Simulation summary

crystal  symmetry  theory  atomic volume [Å3/atom]
La<sub>4</sub>O<sub>5</sub>Te  I-4m2  hybrid DFT (HSE06)  20